DFT results

crystal & system & method & remark & result \\
\hline
Nb(Hf) substitutional point defect at the 180° domain wall with (010) wall plane in FE orthorhombic Pca2_1 HfO$_2$ & opposite tetragonal-mode signs in the two domains, no polar-layer offset (locally Pbca), q = +1, defect at nonpolar parent coordinates (0, 0, 0), 53 Å² of DW per defect, DW motion with O crossing the cation plane & r²SCAN on r²SCAN+rVV10 geometries & not checked against measurements & DW migration barrier, defect-free, same wall area 0.856 eV \\
Ni diffusion along the Σ5 (310)[001] symmetric tilt grain boundary in fcc Cu & - & RPBE & the same calculation in r2SCAN missed its lab check & relative energy of substitutional Ni, referenced to the most stable Ni state there 0.00 eV; energy of the Ni–vacancy complex on Cu sites above the most stable Ni configuration there 0.58 eV; energy of interstitial or interstitialcy Ni above the most favourable Ni configuration there 0.27 eV \\
organosilicate glass (SiCOH) with one methyl group to three Si (modelled as Si30C10O55H30) & reaction Si-CH3 + NH3 → Si-NH2 + CH4 of one molecule with one Si-CH3 bond, at one 1.83 Å bond picked as typical, with the attacked Si bonded to 3 O and 1 C, and the leaving C to 3 H and 1 Si at angles of 108°, 112° and 113° to the bond, at the transition state & r²SCAN+rVV10 & the glass is a bond-switching model & net Bader charge of the silicon atom under attack 3.18 e; Bader charge on the leaving C atom -0.60 e; atoms-in-molecules (AIM) net charge of the molecule's nitrogen -1.49 e; Bader charge on the transferred H atom 0.42 e \\
a-InGaZnO (In:Ga:Zn = 3:1:1) & O atom (neighbours Ga at 1.92 Å (which has 4 O), Zn at 1.99 Å (4 O), In at 2.15 Å (5 O), In at 2.48 Å (6 O); 2.55 Å from the defect) at an O vacancy (charge 0; the missing O was bonded to 2 In, 1 Ga and 1 Zn; nearest metals In at 1.4 Å, Ga at 1.7 Å, Zn at 2.5 Å, In at 2.5 Å and In at 3.7 Å) & HSE06 ΔSCF on r²SCAN geometries & not checked against measurements; a learned potential made the glass & XPS chemical shift ΔE$_b$ of the O 1s level relative to its mean in the defect-free film 0.24 eV \\
silicon-I & (C$_{Si}$ + v$_{Si}$) complex, lowest formation energy configuration for each q & r2SCAN meta-GGA & - & lowest eigenvalue of the elastic dipole tensor in charge state +1, with the Fermi level at the VBM (positive for lattice expansion) -21.3 eV; intermediate principal value of the elastic dipole tensor (positive = expansive) for charge state +1, Fermi level at the VBM -21.3 eV; largest principal value of the elastic dipole tensor in charge state +1 with the Fermi level at the VBM (positive for lattice expansion) -0.6 eV \\
CH$_2$CNHCH$_2$* → CH$_2$CNHCH* + H* on Co(0001) & - & RPBE//rev-vdW-DF2 & not checked against measurements & energy change of the surface reaction, each species adsorbed on its own -0.06 eV \\
amorphous AlF3 & reaction Al* + F* + HBr(g) → AlBr* + HF(g) at a top Al atom (originally bonded to 5 F), 1.39 nm² cell & rev-vdW-DF2//r²SCAN+rVV10 & not checked against measurements; one site of one small amorphous model & reaction energy for uptake of the ligand 0.37 eV \\
D022 TaNi$_3$ & r2SCAN lattice parameters and atomic positions & r²SCAN + SOC & - & ⟨v$_F$⟩ 5.06 ×10⁵ m/s \\
gas-phase reaction SiI2 → SiI + I & - & PBE0-D3(BJ) & - & 298 K enthalpy of reaction 272.4 kJ mol⁻¹; ΔrS at 298 K, 1 bar 114 J/(mol K) \\
Cl substituting for Al at the coincidence interface of RuAl(110) with Ti-terminated TiN(111) & solute at an Al site, 0.5 Å from the interface plane, 1.64 nm² of interface per solute atom, matching 13:21 surface unit cells, rotated 11.3°, TiN at 1.7% and -1.2% strain & r2SCAN meta-GGA & not checked against measurements; an idealized interface, with no sites tried inside the TiN & impurity segregation energy with respect to a substitutional lattice site in bulk RuAl (negative if bound) -0.88 eV \\
wurtzite AlN with Mg on 8.33% of the cation sites and Ti on 8.33% of the cation sites & (0001) film at -1% biaxial strain, one quasi-random Al40Mg4Ti4N48 cell & r²SCAN+rVV10 & - & mean Born effective charge of aluminum at right angles to the c axis 2.58 e; mean Born effective charge of aluminum parallel to the c axis 2.73 e; mean Born effective charge of magnesium at right angles to the c axis 1.82 e; mean Born effective charge of magnesium parallel to the c axis 2.10 e; mean Born effective charge of titanium at right angles to the c axis 3.41 e; mean Born effective charge of titanium parallel to the c axis 3.82 e \\
the reaction CH* → C* + H* on Si-terminated Mo3Si(110) & - & harmonic transition-state theory on r²SCAN+rVV10//rev-vdW-DF2 & the same calculation in rev-vdW-DF2 missed its lab check on barriers & log10 of the forward rate constant in s⁻¹ at 200 °C -0.8; log10 of the forward rate constant in s⁻¹ at 300 °C 1.7; log10 of the forward rate constant in s⁻¹ at 400 °C 3.4; log10 of the reverse rate coefficient in s⁻¹ per surface site at 300 °C, for unit coverages of the reacting species 10.5 \\
reaction HfOBr(g) + e⁻ → HfO(g) + Br⁻(g) & - & PBE0-D3(BJ)//ωB97X-D3(BJ) & not checked against measurements & reaction threshold energy from thermochemistry at 0 K 0.51 eV \\
AlHBr* → AlH* + Br* on W(110) & - & harmonic transition-state theory on optB88-vdW//rev-vdW-DF2 & the same calculation in rev-vdW-DF2 missed its lab check on barriers & log10 of the forward rate constant in s⁻¹ at 200 °C 9.2; log10 of the forward rate constant in s⁻¹ at 300 °C 9.7; log10 of the forward rate constant in s⁻¹ at 400 °C 10.1; log10 of the reverse rate coefficient in s⁻¹ per surface site at 300 °C, for unit coverages of the reacting species 9.0 \\
Ge(110) surface with H termination & reaction SnCl2(g) + H* → SnHCl2* (insertion in a surface bond) at a surface Ge atom, 1.36 nm² simulation cell & rev-vdW-DF2//r²SCAN+rVV10 & not checked against measurements & E$_a$ from the adsorbed state 1.47 eV; E$_{TS}$ relative to separated reactants 0.87 eV; backward reaction barrier 1.28 eV \\
the gas-phase dissociative ionization e⁻ + GeH3(SiH3) → GeH3 + SiH3⁺ + 2 e⁻ & - & ωB97M-V//ωB97X-D3(BJ) & not checked against measurements & reaction threshold energy from thermochemistry at 0 K 11.08 eV \\